Calculated properties

SnAsSe3 (P63mc), sheet, 1 layer / r2SCAN+D3(BJ) / DOS near E_F (about ±0.2 eV): 0.485 states/eV per atom
RuPdAs (F-43m) / HSEsol+SOC / DOS near E_F (about ±0.2 eV): 0.362 states/eV per atom / Fermi-surface average of v_F: 7.800 10⁵ m/s
Re2VSe5Te (Cm) / rev-vdW-DF2 / formation energy from the elements: -0.35 eV/atom
HfZrTi2As2 (Cmcm) / LDA (VWN) / DOS near E_F (about ±0.4 eV): 0.608 states/eV per atom
Ca3SiO (Imma), In_Ca center (11-fold site), 1 in 18 / HSE06 hybrid DFT (remark: doubtful: it includes the strain energy of another functional's geometry) / substitution energy E_sub: 2.20 eV
famatinite-type Cu3SbSe4, Re_Cu center (site 2 of 2), 1 in 12 / r2SCAN+SOC / DOS near E_F (about ±0.4 eV): 0.399 states/eV per atom
Zn2InSb2 (P-3m1) / r2SCAN meta-GGA / DOS near E_F (about ±0.2 eV): 0.321 states/eV per atom
Sc2BiSbO8 (Immm) / MACE-MPA-0 (machine-learned potential) / bulk modulus K: 162 GPa
Ti4AuAsN2 (P-6m2), P_As center, 1 in 4 / HSE06 hybrid DFT / substitution energy E_sub: -0.56 eV
Au3GeSb(010) (P-1), 12.4 Å film / HSE06 hybrid DFT / calculated bandgap: 0.00 eV
Ag2SnSiTe4 (Fmm2), neutral Ag vacancy, 32-atom cell / DFT (PBEsol) / DOS near E_F (about ±0.4 eV): 0.288 states/eV per atom
NiV2Se4 (C2/m), (010) surface, 5.0 Å film / r2SCAN meta-GGA / DOS near E_F (about ±0.2 eV): 0.571 states/eV per atom
Ca2PbBr6, freestanding sheet / r2SCAN+rVV10 / IP: 7.37 eV
Sn2PtSe6 (C2/m), freestanding sheet, 2 layers / optPBE-vdW / IP: 5.81 eV
LiRuBi2O6 (P21/c), Sn substituting for Bi, 1 in 8 / HSE06 hybrid DFT (remark: not the ground state) / calculated largest eigenvalue gap in the neighborhood of the Fermi level: 1.344 eV / calculated HOMO-LUMO energy gap ΔE_HL: 1.344 eV / total magnetization of the cell: 11 μ_B / highest spin moment of any atom: 1.710 μ_B
RbCaH6N3 (C2/c) / r2SCAN meta-GGA / calculated largest eigenvalue gap in the neighborhood of the Fermi level: 2.651 eV / calculated HOMO-LUMO energy gap ΔE_HL: 2.651 eV